Crystal; Symmetry; System; Method; Remark; Result
Ba6Au2Al; No. 69; (100) surface, 5.7-Å-thick slab; HSE06 hybrid DFT; -; density of states N(E) averaged over approximately E_F ± 0.2 eV 0.944 states/eV per atom
Sc2FeAl4Ge2; No. 139; (100) surface, 8.0-Å-thick slab; EV93; doubtful; "density of states N(E) averaged over approximately E_F ± 0.2 eV 0.525 states/eV per atom; electron spin polarization in an energy window around E_F -7.40 %; largest atomic spin magnetic moment 2.084 μB"